Calculated properties

Within HSE06, LiBa2BrO6 (#225) is found to have a calculated band gap of 2.5 eV.